Calculations on ScGaSb2 in P-6m2 with r²SCAN+rVV10 yield a heat of formation of -0.37 eV atom⁻¹.

Calculations on bismuth dioxide (BiO2) in #15 with r2SCAN yield a bulk modulus B of 79 GPa.

With r2SCAN, we obtain for Al3PdFe2 in #47 a bulk modulus B of 143 GPa.

With r2SCAN, we obtain for CaAuSF in Cmme a bulk modulus B of 73 GPa.

Calculations on the (11-21) surface of Nb2W3Mo4 in P-3m1 with r2SCAN yield a surface energy per unit area of 3.43 J m⁻².

With r²SCAN+rVV10, we obtain for MgCu2SiTe4 in #7 a magnetic moment of 0.00 μB/atom.

With r2SCAN, we obtain for Ni3Mn2Si3 in #62 (spin-restricted) a volumetric mass density of 6.99 g cm⁻³, a cohesive energy of the solid of 4.57 eV atom⁻¹ and a DOS(EF) of 0.623 per eV per atom.

With r²SCAN with spin-orbit coupling, we obtain for InHgLiSb2 in #160 an E_inv (r2SCAN, negative for inverted bands) of -0.03 eV.